Simulation summary

Calculations on Ca₃C₃Cl₂ (No. 63) with r2SCAN+rVV10 yield an incompressibility of 65 GPa.